Computed values

C2H12N12O4 in C2/c; r2SCAN+D3(BJ); calculated band-gap energy: 2.28 eV
TlCdCrBr$_{6}$ in P312, no. 149, on the lattice of TlCdCrCl6; vdW-DF2; largest local magnetic moment (spin contribution): 2.808 μ_B